First-principles data

Mg₃BeC₂ (space group Pn3̄m, no. 224) was studied in r²SCAN (remark: doubtful: the cell and its end members may not have kept one structure), where its energy of mixing from Mg2C and Be2C in the Fm-3m structure equals 239.7 meV/atom.